Task: estimate the PBEsol on HSE06 geometries result for Se on As's site next to interstitial H in zinc-blende GaAs (space group F-43m) (charge +1, spin 1/2, about C3v symmetry, nucleus: As with 4 Ga at 2.42 to 2.46 Å, 3.63 Å from the atom with the most spin, mean of 3 alike) (remark: this charge is never the stable one; the isotropic part lacks core polarization; in a test radical the isotropic part was over 25% off the all-electron value).
Answer: ⁷⁵As isotropic hfcc 17.2 MHz and ⁷⁵As anisotropic HFCC (A∥ − A_iso)/2 1.85 MHz

Q: What does r²SCAN on HSE06 geometries give for the complex formed by Si-site As and Si-site vanadium in 4H-silicon carbide (space group P63mc) (4H polytype, charge +1, spin 1/2, on the hexagonal site of Si and the quasi-cubic site of Si, about Cs symmetry, nucleus: As with 4 C at 1.91 to 1.93 Å, part of the defect, 3.17 Å from the atom with the most spin) (remark: the isotropic part lacks core polarization; in a test radical the isotropic part was over 25% off the all-electron value)?
A: The ⁷⁵As isotropic hfcc is 188 MHz and the ⁷⁵As anisotropic HFCC (A∥ − A_iso)/2 is 7.60 MHz.

Task: estimate the DFT-HSE06 result for the (As_Ge–F_O) defect complex in tetragonal germania (charge +1, spin 1/2, about Cs symmetry, nucleus: As with 5 O at 1.78 to 1.94 Å, part of the defect and with the most spin) (remark: this charge is never the stable one; the isotropic part lacks core polarization; in a test radical the isotropic part was over 25% off the all-electron value).
Answer: ⁷⁵As isotropic hfcc 6979 MHz and ⁷⁵As anisotropic HFCC (A∥ − A_iso)/2 60.4 MHz